First-principles data

1. diamond cubic Si (Fd-3m), Ga on Si's site next to interstitial C, in its lowest form at each charge: DD-r²SCAN relaxation volume (charge 0) 10.9 Å³, slope of the formation energy with tensile biaxial strain in the (001) plane (charge 0, minimum over orientations) -162 meV/%, slope of the formation energy with tensile biaxial strain in the (001) plane (charge 0, maximum over orientations) 68 meV/%, slope of the formation energy with tensile strain under uniaxial stress along [110] (charge 0, minimum over orientations) -76 meV/%, slope of the formation energy with tensile strain under uniaxial stress along [110] (charge 0, maximum over orientations) 100 meV/%
2. a-InGaZnO (In:Ga:Zn = 3:1:2), O atom (bonded to 3 In; to 3 In and 1 Ga without the defect; 3.09 Å from the defect) at an O vacancy holding one H (charge +1; as H on metal; the missing O was bonded to 2 In, 1 Ga and 1 Zn; nearest metals In at 2.0 Å, In at 2.2 Å, Ga at 2.3 Å, Zn at 2.9 Å and Ga at 3.3 Å): HSE06 on r²SCAN geometries (remark: such values missed their lab check; a learned potential made the glass) quadrupole coupling C_Q of ¹⁷O 4.36 MHz
3. RuAl(110) (clean surface), surface Al atom (bonded to 6 Ru and 3 Al, and to O of the adsorbate; level with the adsorbate-free surface's top heavy atom; one of 2 alike) beside intact adsorbed acetone, surface coverage 1.00 nm⁻²: r²SCAN ΔSCF on r²SCAN+rVV10 geometries (remark: its lab check passed, but had no case like this) core-level Al 2p3/2 binding-energy shift (relative to the substrate's own line) 0.64 eV, initial-state part of the Al 2p3/2 shift (relative to the substrate's own line) 0.79 eV, final-state (screening) part of the Al 2p3/2 shift (relative to the substrate's own line) -0.15 eV
4. Rh (Fm-3m, #225), unsupported Ø 0.44 nm nanowire with [110] axial orientation, made, 3 atoms in one repeat length: RPBE on rescaled r²SCAN geometries (remark: not checked against measurements; the relaxation wasn't fully converged) excess energy over the bulk crystal (0 K) 1.776 eV/atom, excess energy per nominal surface area (0 K) 2.23 J/m²
5. bare Mo(110) surface, reaction Hf(NMe2)4 → C8H23HfN4* + H* (by C-H scission; Hf(NMe2)4 = tetrakis(dimethylamido)hafnium) at a full inhibitor layer of ethanol (bound by EtOH → C2H5O* + ½ H2; 5.9 per nm²), supercell area 1.54 nm², p_gas = 10 Pa: transition-state theory on rev-vdW-DF2//r²SCAN+rVV10 (remark: not checked against measurements; an unconfirmed saddle; assumes that the H is carried off; with estimated vibrations) log10 of the net rate per site in s⁻¹, ignoring competing reactions (150 °C) -19.7, log10 of the net rate per site in s⁻¹, ignoring competing reactions (250 °C) -17.1, log10 of the net rate per site in s⁻¹, ignoring competing reactions (350 °C) -15.3
6. bare Si(001)-2×1 surface, reaction SiH2Cl2(g) → SiHCl2* + H* (dissociative adsorption; SiHCl2 goes to the Ge atom and H to the Si atom) at the two atoms of one dimer (bare Si and bare Ge), in-plane supercell area 2.36 nm²: rev-vdW-DF2//r²SCAN+rVV10 (remark: r2SCAN+rVV10 missed its lab check on barriers) activation barrier (from the adsorbed state) 0.47 eV, transition-state energy (relative to the separated reactants) -0.03 eV, reverse barrier 1.76 eV, overall barrier (largest rise from any state to a later one) 0.47 eV
7. Cu (Fm-3m, #225), Co_Cu at the unstable stacking fault along the 1/2[1-10] slip path on (110): DFT-r2SCAN (remark: not checked against measurements) segregation energy (on the site nearest the fault plane, negative if bound) 0.076 eV, segregation energy (on the lowest site near the fault, negative if bound) 0.005 eV
8. amorphous In-Ga-Zn oxide (In:Ga:Zn = 1:3:6), Zn atom (bonded to 4 O at 1.94 to 2.11 Å), defect-free, quenched sample 4: LAK on r²SCAN geometries (remark: such values missed their lab check; a learned potential made the glass) quadrupole coupling C_Q of ⁶⁷Zn 22.5 MHz
9. a free-standing (110) film of 8 cation layers cut from polar orthorhombic (Pca21) Hf0.5Zr0.5O2, polar axis c, Hf and Zr in alternate planes, with 3 H2O taken up on each face per 37 Å² cell: r²SCAN+rVV10 (remark: not checked against measurements) mean bond length in cation layer 1 (counted from the surface, mean of both faces) 2.134 Å, mean bond length in cation layer 2 (counted from the surface, mean of both faces) 2.131 Å, mean bond length in cation layer 3 (counted from the surface, mean of both faces) 2.138 Å, mean bond length in cation layer 4 (counted from the surface, mean of both faces) 2.137 Å
10. (101) face of α-cristobalite (SiO2) bearing 4.9 single silanols (≡Si–OH) per square nanometre, reaction O-H* + NbCl5 → O-NbCl4* + HCl (first ligand exchange), A_cell = 1.63 nm²: transition-state theory on RPBE//r²SCAN+rVV10 (remark: r2SCAN+rVV10 missed its lab check on barriers) log10 of the rate of crossing the barrier in s⁻¹ (from the gas at 1 Torr, per free site, 100 °C) -13.5, log10 of the rate of crossing the barrier in s⁻¹ (from the gas at 1 Torr, per free site, 200 °C) -10.7, log10 of the rate of crossing the barrier in s⁻¹ (from the gas at 1 Torr, per free site, 300 °C) -8.8, log10 of the rate of crossing the barrier in s⁻¹ (from the gas at 1 Torr, per free site, 400 °C) -7.5
11. aqueous complex-formation reaction Pb(NO3)(H2O)4⁺ + NO3⁻ = Pb(NO3)2(H2O)2⁰ + 2 H2O, ligand, in any protonation state: nitrate: ωB97M-V/SMD//B3LYP-D4 with 12 explicit outer waters (remark: this method missed its lab check; the method's mean absolute error on like measurements is 1.8 log units) log10 of the binding constant at 25 °C 1.5, standard Gibbs energy of reaction at 25 °C -8.7 kJ/mol
12. hexagonal GaN, O interstitial, charge 0, atom: N with 1 O at 1.46 Å and 3 Ga at 1.89 to 2.11 Å, 1.5 Å from the defect: r²SCAN ΔSCF (remark: such values missed their lab check) core-level N 1s binding-energy shift (relative to the perfect crystal) 0.91 eV, initial-state part of the N 1s shift (relative to the perfect crystal) 0.60 eV, final-state (screening) part of the N 1s shift (relative to the perfect crystal) 0.31 eV
13. Si–C bond-breaking reaction of Si(OH)F2-CH2SiH3 (a cluster modeling SiC or SiCO) with F⁻ in water, associative pathway, 3 additional explicit waters, etchant concentration 1 mol/L: B3LYP-D4/C-PCM (remark: this method missed its lab check) Gibbs energy rise at 25 °C (between the two points that set ωB97M-V's barrier) 166.4 kJ/mol
14. gas-phase dissociative electron attachment e⁻ + SnMeI3 → SnMeI2 + I⁻: CCSD(T)//ωB97X-D3(BJ) (remark: not checked against measurements) thermochemical threshold energy at 0 K -0.42 eV
15. the reaction Ru(PhEt)(chd)* → Ru(PhEt)* + chd* on Ru(0001) precovered with 5.0 O per nm², 1.59 nm² cell, PhEt: ethylbenzene, chd: 1,3-cyclohexadiene: RPBE//rev-vdW-DF2 (remark: DFT didn't follow the whole path; the reactant is unbound in this method, so this means little) activation barrier from the adsorbed reactant 4.35 eV
16. a-InGaZnO (In:Ga:Zn = 1:1:2), H atom (neighbours Zn at 1.68 Å (which has 3 O), In at 1.88 Å (5 O); nearest O at 2.73 and 2.77 Å) at an O vacancy holding one H (charge 0; as H on metal; the missing O was bonded to 3 In and 1 Zn; nearest metals Zn at 1.9 Å, In at 2.2 Å, In at 2.8 Å, In at 3.4 Å and Zn at 3.8 Å): DFT-r2SCAN (remark: not checked against measurements; a learned potential made the glass; this form is never the stable one in HSE06) isotropic ¹H hyperfine coupling 12.3 MHz, principal ¹H hyperfine value (smallest in size) 10.5 MHz, principal ¹H hyperfine value (middle in size) 10.8 MHz, principal ¹H hyperfine value (largest in size) 15.5 MHz
17. a 3-atom Cu cluster on bare β-Mo2N(001), unreacted with the surface: DFT-PBEsol (remark: the same calculation in r2SCAN+rVV10 missed its lab check; a much lower form may have been missed) energy of the heaped or upright form less the flat-lying form 2.42 eV
18. breaking of the Ga-P bond in a cluster model of GaP, Ga(OH)2(H2O)-PH2, on reaction with HBr in the aqueous phase, extra explicit H2O: 3, etchant: 1 mol/L, preassociated, pathway: metal binds incoming ligand first: r²SCAN-D4/SMD//B3LYP-D4 (remark: this method missed its lab check; the metal has fewer neighbors than in many solids, so may react far more easily than its film; the metal may hold too few waters; ωB97M-V's barriers on metals are below measured ones) Gibbs energy barrier at 25 °C (largest rise from the reactants or any minimum reached first) 55.5 kJ/mol, log10 of the Eyring rate per bond in s⁻¹ (25 °C, 1 mol/L of preassociated etchant) 3.1
19. W (Im-3m, #229), substitutional Zr dopant: LAK + defect scattering theory (remark: spin-orbit coupling would change it) residual resistivity in the dilute limit 2.31 μΩ cm per at.%
20. interstitial O in amorphous Ga-Zn oxide (Ga:Zn = 5:1), at a site where it rests at charge 0 as a peroxide ion, with O bonded to Ga at 2.06 Å, Ga at 2.07 Å, and O bonded to Ga at 1.93 Å, Ga at 2.06 Å: DFT-r2SCAN (remark: a learned potential made the glass; not checked against measurements, and a related check on crystals missed; the RPA puts such levels lower in energy; one site in one model) transition level below conduction band (0/-2) 1.40 eV
21. rock-salt MgO, P incorporated on the O sublattice, charge +2, spin 1/2, about C2 symmetry, nucleus: P with 1 O at 1.74 Å and 4 Mg at 2.24 to 2.41 Å, part of the defect and with the most spin: DD-PBE0 on HSE06 geometries (remark: this charge is never the stable one) net spin on the atom (in its Voronoi cell) 0.589 electrons
22. rupture of the Si–N bond of Si(NH2)3-NHSiH3 (a model cluster for silicon nitride) by a water molecule with the aid of the F⁻ anion in aqueous solution, associative pathway, 3 additional explicit waters, etchant concentration 1 mol/L: r²SCAN-D4/SMD//B3LYP-D4 (remark: this method missed its lab check; ωB97M-V's Si-N barriers are far below those from measured etch rates) Gibbs energy barrier at 25 °C (largest rise from the reactants or any minimum reached first) 69.7 kJ/mol, log10 of the Eyring rate per bond in s⁻¹ (25 °C, 1 mol/L of etchant) 0.6
23. fully Si–OH terminated 4H-SiC(0001) (one OH per top Si) after F replaces 1.0 × 10¹⁴ OH per cm², reaction OH(surface) + 1/2 F2(g) → F(surface) + 1/2 O2(g) + 1/2 H2(g), 0.98 nm² slab cell: r²SCAN+rVV10 (remark: this method missed its lab check on metals; on the hexagonally stacked one of this polytype's two terraces; the starting surface has a lower form) mean reaction energy (from zero up to this coverage) -0.51 eV
24. InCl3(ads) on a-HfO2, OH site density 6.7 /nm², coverage 0.84 × 10¹⁴ cm⁻², molecular state: ωB97M-V//r²SCAN+rVV10 (remark: not checked against measurements; one small patch, and a learned potential made the glass; counts from the monomer, though the vapour can be largely dimers) adsorption energy (negative if bound) -2.40 eV
25. reaction SnCl4(g) + Si2H6(g) → Sn(SiH3)Cl3(g) + SiH3Cl(g): CCSD(T)//ωB97X-D3(BJ) (remark: not checked against measurements; its basis overbinds saddles with such heavy atoms, so the barrier is probably too low) activation enthalpy at 298 K (from separated reactants, singlet path) 178.5 kJ/mol
26. non-crystalline Ta2O5 with 4.7 surface OH groups per square nanometer, reaction C4H9S* + H2O → BuSH + OH* at a full inhibitor layer of butanethiol (bound by BuSH + OH* → C4H9S* + H2O; 3.1 per nm²), in-plane cell area 1.27 nm²: r²SCAN+rVV10 (remark: this method missed its lab check on layers' densities and losses; one patch of a glass that a learned potential made; the slab has a lower form) activation barrier (from the adsorbed state) 0.61 eV, transition-state energy (relative to the separated reactants) -0.30 eV, reaction energy (from the separated reactants to the adsorbed products) -0.76 eV, reaction energy (from the separated reactants to the separated products) 0.08 eV, desorption energy of the gaseous product 0.83 eV
27. TiPdGe (P-62m), r2SCAN structure: DFT-PBEsol product ρλ of resistivity and mean free path (constant mean free path, along a) 57.5 ×10⁻¹⁶ Ω m², product ρλ of resistivity and mean free path (constant mean free path, along c) 34.9 ×10⁻¹⁶ Ω m², product ρλ of resistivity and mean free path (constant mean free path, from the conductivity's mean over directions) 47.3 ×10⁻¹⁶ Ω m²
28. reaction of the F⁻ anion with Ti(OH)2F–OTi(OH)3 (model compound for TiO2) that cleaves the Ti–O linkage in water, 3 additional explicit water molecules, 1 M etchant, pathway in which the metal first binds the incoming group: r²SCAN-D4/SMD//B3LYP-D4 (remark: this method missed its lab check; includes the metal's uptake of water; the metal may hold too few waters; forms with a further bridge, which can be much lower, were left out) Gibbs energy of the product complex relative to the separated reactants (25 °C) -8.3 kJ/mol
29. gas-phase oxidative addition WCp2 + HCl → WHCp2Cl: transition-state theory with Eckart tunneling on PW6B95-D3(BJ)//ωB97X-D3(BJ) (remark: the same calculation in ωB97M-V missed its lab check on rates; needs a change of spin, so may be far slower; overstated, as the saddle lies below the reactants; may be far slower at low pressure; strong spin-orbit coupling is left out) log10 of the rate constant in cm³ molecule⁻¹ s⁻¹ (100 °C, triplet path, high-pressure limit) -11.0, log10 of the rate constant in cm³ molecule⁻¹ s⁻¹ (200 °C, triplet path, high-pressure limit) -11.5, log10 of the rate constant in cm³ molecule⁻¹ s⁻¹ (300 °C, triplet path, high-pressure limit) -11.7, log10 of the rate constant in cm³ molecule⁻¹ s⁻¹ (400 °C, triplet path, high-pressure limit) -11.9
30. Cu(PF3)⁻ + Cl dissociation channel of electron attachment to an isolated CuCl(PF3) molecule: B2GP-PLYP-D3(BJ)//ωB97X-D3(BJ) (remark: not checked against measurements) thermochemical threshold energy at 0 K 3.73 eV
31. gaseous trimethylphosphine (PMe3), P atom (bonded to 3 C), free gas-phase molecule: HSE06 ΔSCF on r²SCAN+rVV10 geometries core-level P 2p3/2 binding energy (from the vacuum level, calibrated to one measured line) 135.87 eV, core-level P 2p3/2 binding-energy shift (relative to P bonded to 3 H in gaseous PH3) -1.17 eV
32. the gas-phase silylation WH2Cp2 + Si2H6 → WH(SiH3)Cp2 + SiH4: ωB97M-V//ωB97X-D3(BJ) Eckart tunneling factor at the highest transition state (100 °C) 1, Eckart tunneling factor at the highest transition state (200 °C) 1, Eckart tunneling factor at the highest transition state (300 °C) 1, Eckart tunneling factor at the highest transition state (400 °C) 1